Simulation summary

We ran DFT-PBE on tetragonal ordered Hf<sub>0.5</sub>Zr<sub>0.5</sub>C (P4/mmm, #123) (remark: doubtful: it includes the strain energy of another functional's geometry) and found that its mixing energy relative to HfC and ZrC in the Fm-3m structure is 2.624 meV per atom.